Computed values

Formula  Symmetry  System  Method  Remark  Result
monoclinic HfO<sub>2</sub>  -  Cu interstitial, net spin 1 μB at charge +2 and 0 μB at charge +1  r2SCAN  one vibration describes it poorly; such barriers missed their lab check, and real ones can be far lower  classical e⁻ capture barrier (CCD curve crossing, q<sub>initial</sub> = +2) 1.64 eV; ΔE<sub>b</sub> for e⁻ capture (Marcus), initial charge state +2 0.30 eV
c-In<sub>2</sub>O<sub>3</sub>  -  Bi-for-In substitution, on the In site with 6 O neighbours at a mean 2.19 Å, net spin 1 μB at charge +1 and 0 μB at charge 0  HSE06  the host also self-traps holes; such barriers missed their lab check, and real ones can be far lower  E<sub>b</sub>,p (classical, CC diagram, q = 0 before capture) 0.36 eV; ΔE<sub>b</sub> for h⁺ capture (Marcus), initial charge state 0 0.34 eV
c-Si  -  H interstitial neighboring substitutional Se, net spin 0 μB at charge +1 and 1 μB at charge 0  DD-r²SCAN  depends on the cell's size; from an extrapolated curve; such barriers missed their lab check, and real ones can be far lower  classical e⁻ capture barrier (CCD curve crossing, q<sub>initial</sub> = +1) 0.05 eV
ZnGaInO<sub>4</sub>  #10  O vacancy neighboring a Si-for-Ga substitution, with its cations ordered, on the O site with 1 Ga + 3 In neighbours at a mean 2.15 Å, net spin 1 μB at charge +2 and 0 μB at charge +1, in a metastable form at charge +1  HSE06  one charge is never the lowest (negative U); the pair isn't bound at some charges; such barriers missed their lab check, and real ones can be far lower  E<sub>b</sub>,p (classical, CC diagram, q = +1 before capture) 0.74 eV
wurtzite GaN  #186  Mo interstitial, net spin 0 μB at charge +4 and 1 μB at charge +3, in a metastable form at charge +3  HSE06  from an extrapolated curve; such barriers missed their lab check, and real ones can be far lower  classical e⁻ capture barrier (CCD curve crossing, q<sub>initial</sub> = +4) 0.40 eV
beta-Si<sub>3</sub>N<sub>4</sub>  #176  Au interstitial, net spin 1 μB at charge 0 and 0 μB at charge -1  HISS  such barriers missed their lab check, and real ones can be far lower  classical e⁻ capture barrier (CCD curve crossing, q<sub>initial</sub> = 0) 0.72 eV; ΔE<sub>b</sub> for e⁻ capture (Marcus), initial charge state 0 0.68 eV
α-quartz SiO<sub>2</sub>  #154  Hg-for-Si substitution, net spin 1 μB at charge +1 and 0 μB at charge 0  HSE06  it has rearranged away from the named sites; the same atoms are lower as another defect; such barriers missed their lab check, and real ones can be far lower  E<sub>b</sub>,p (classical, CC diagram, q = 0 before capture) 0.01 eV; ΔE<sub>b</sub> for h⁺ capture (Marcus), initial charge state 0 0.01 eV
baddeleyite (ZrO<sub>2</sub>)  -  S-for-O substitution, on the O site with 3 Zr neighbours at a mean 2.09 Å, net spin 0 μB at charge +2 and 1 μB at charge +1  r2SCAN  it has rearranged away from the named sites; one charge is never the lowest (negative U); the carrier changes its orbital on the way; from an extrapolated curve; such barriers missed their lab check, and real ones can be far lower  classical e⁻ capture barrier (CCD curve crossing, q<sub>initial</sub> = +2) 0.01 eV
4H-SiC  #186  Co-for-Si substitution, on the hexagonal site of Si, net spin 0 μB at charge +1 and 1 μB at charge 0  HSE06  a lower electronic state was found; from an extrapolated curve; such barriers missed their lab check, and real ones can be far lower  classical e⁻ capture barrier (CCD curve crossing, q<sub>initial</sub> = +1) 2.20 eV
hafnon (HfSiO<sub>4</sub>)  -  H interstitial, net spin 1 μB at charge 0 and 0 μB at charge -1  HISS  one charge is never the lowest (negative U); one vibration describes it poorly; such barriers missed their lab check, and real ones can be far lower  classical e⁻ capture barrier (CCD curve crossing, q<sub>initial</sub> = 0) 0.14 eV; ΔE<sub>b</sub> for e⁻ capture (Marcus), initial charge state 0 0.22 eV; E<sub>b</sub>,p (classical, CC diagram, q = -1 before capture) 0.93 eV; ΔE<sub>b</sub> for h⁺ capture (Marcus), initial charge state -1 0.23 eV
β-Ga<sub>2</sub>O<sub>3</sub>  -  Li-for-Ga substitution, on the Ga site with 6 O neighbours at a mean 2.00 Å, net spin 1 μB at charge -1 and 0 μB at charge -2, in a metastable form at charge -1  r2SCAN  the host also self-traps holes; from an extrapolated curve; such barriers missed their lab check, and real ones can be far lower  E<sub>b</sub>,p (classical, CC diagram, q = -2 before capture) 0.05 eV
wurtzite AlN  #186  Ca-for-Al substitution, net spin 2 μB at charge +1 and 1 μB at charge 0  r2SCAN  such barriers missed their lab check, and real ones can be far lower  E<sub>b</sub>,p (classical, CC diagram, q = 0 before capture) 0.08 eV
diamond-cubic Ge  #227  substitutional Ru, net spin 0 μB at charge 0 and 1 μB at charge -1  HSE06  the carrier changes its orbital on the way; such barriers missed their lab check, and real ones can be far lower  classical e⁻ capture barrier (CCD curve crossing, q<sub>initial</sub> = 0) 0.01 eV; ΔE<sub>b</sub> for e⁻ capture (Marcus), initial charge state 0 0.01 eV; ΔE<sub>b</sub> for h⁺ capture (Marcus), initial charge state -1 1.24 eV
α-Al<sub>2</sub>O<sub>3</sub>  -  O vacancy, net spin 1 μB at charge +1 and 0 μB at charge 0  DD-r²SCAN  such barriers missed their lab check, and real ones can be far lower  classical e⁻ capture barrier (CCD curve crossing, q<sub>initial</sub> = +1) 1.96 eV; ΔE<sub>b</sub> for e⁻ capture (Marcus), initial charge state +1 1.45 eV; E<sub>b</sub>,p (classical, CC diagram, q = 0 before capture) 1.92 eV; ΔE<sub>b</sub> for h⁺ capture (Marcus), initial charge state 0 1.88 eV